Simulation summary

Compound, Symmetry, Case, Method, Average volume per atom [Å³ per atom]
ordered Cd0.25Zn0.75Se, No. 160, -2.4% (11-20) biaxial strain, HSE06, 23.9